PET-OMat-S+D3(BJ) (machine-learned potential) predicts that C12H18Cd2Cl4N6Se2 [P-1] has a heat of formation of -0.28 eV atom⁻¹.
PET-MAD-S 1.6 (machine-learned potential) predicts that AuCd2InSe4 [Cm] has a heat of formation of -0.56 eV atom⁻¹.